Computed values

Sc2HfGa2 (space group P4/mbm); r2SCAN; ΔE_f: -0.51 eV per atom
V3W5 (space group P4/mmm); r2SCAN; ΔE_f: -0.09 eV per atom
Dy2Pd2Pb (space group P4/mbm); r2SCAN; ΔE_f: -0.93 eV per atom
LaInS3 (space group P2_1/m); r2SCAN; ΔE_f: -1.61 eV per atom
CuPdSnS4 (space group Imma); r2SCAN; ΔE_f: -0.42 eV per atom
Y6PTe3Se2 (space group C2/m); r²SCAN+rVV10; ΔE_f: -1.84 eV per atom
HfPd6In5 (space group Cmmm); r2SCAN; ΔE_f: -0.62 eV per atom
Fr2MgSn (space group Cmcm); r2SCAN; ΔE_f: -0.20 eV per atom
Ta2Nb2Mo3 (space group R-3m); r2SCAN; ΔE_f: -0.07 eV per atom
Cs2B2S3O13 (space group P2_1/c); r2SCAN; ΔE_f: -1.91 eV per atom
Ti3CS3 (space group P21/m); r2SCAN; ΔE_f: -1.44 eV per atom
La3RhPt8 (space group R-3m); r2SCAN; ΔE_f: -0.98 eV per atom
NbNiIr2 (space group P4/mmm); r2SCAN; ΔE_f: -0.51 eV per atom
YCuSi (space group I4_1md); r2SCAN; ΔE_f: -0.70 eV per atom
Ba2Cu4Te4O11Cl4 (space group P-1); r2SCAN; ΔE_f: -1.42 eV per atom
AgCrF4 (space group Pmna); r²SCAN+U; ΔE_f: -2.41 eV per atom